How well do first-principles methods describe Ag2ZnSnS4 (I-42m)?

### Lattice constant a
| source | value | notes |
|---|---|---|
| hybrid DFT (HSE06) | 5.514 Å | calculated |
| DFT (r2SCAN) | 5.482 Å | calculated |
| DFT (PBE) | 5.564 Å | calculated |
| DFT (PBEsol) | 5.473 Å | calculated |
| lab | 5.786 Å | pirquitasite, stannite type |

### Lattice constant c
| source | value | notes |
|---|---|---|
| hybrid DFT (HSE06) | 12.22 Å | calculated |
| DFT (PBEsol) | 11.88 Å | calculated |
| DFT (PBE) | 12.17 Å | calculated |
| DFT (r2SCAN) | 12.2 Å | calculated |
| lab | 10.829 Å | pirquitasite, stannite type |